{"compound": "HfZr5O6", "space_group": "P-62m", "method": "HSE06 hybrid DFT", "energy of mixing ΔE_mix (reference states: ZrO and HfO, both in space group P6̄2m) [meV per atom]": -7.234}